Simulation summary

baddeleyite-type hafnia, manganese substitutional on hafnium (Mn_Hf), orientation-averaged, defect charge -2, spin moment 5 μ_B, neglecting scattering by free electrons and holes
functional: r²SCAN + T-matrix and Boltzmann transport
remark: this method missed its lab check on dopants that give free carriers; the defect's scattering is probably a little low; leaves out scattering by the defect's spin or reorientation; the host's anharmonic force constants fit less well than usual
defect concentration for a 10% reduction in lattice thermal conductivity at 300 K: 7.7e+19 cm^-3

alpha-gallium(III) oxide (space group R-3c), carbon substitutional on oxygen (C_O), defect charge -1, spin moment 1 μ_B, scattering by free carriers excluded, direction-averaged
functional: HSE06 (partly with r²SCAN force constants) + T-matrix and Boltzmann transport
remark: the same calculation in r2SCAN missed its lab check on dopants that give free carriers; the defect's scattering is probably a little low; leaves out scattering by the defect's spin or reorientation; the change in the bonds probably reaches beyond the atoms calculated
defect concentration for a 10% reduction in lattice thermal conductivity at 300 K: 2.2e+20 cm^-3